At the r2SCAN+rVV10 level, the TiN/o-ZrO<sub>2</sub>/TiN stack in short circuit ((001)-oriented Pca2_1 film, Ti-terminated (111) electrodes) (8 cation planes thick, rock-salt TiN strained to fit the film, abrupt single-domain model, polarization counted from cubic fluorite, with 1/2 O added and 1/2 H added for each outermost cation at its top interface, polarized away from the top interface, planes counted from the interface that the polarization points away from) (remark: not checked against measurements) shows a layer-averaged cation Bader charge (cation layer 7) of 2.63 e and a layer-averaged cation Bader charge (cation layer 8) of 1.90 e.